DFT results

Formula, Symmetry, Functional, Mean electron effective mass [m_e]
B1 Lu1 S3, "C2/m, No. 12", TASK, 0.73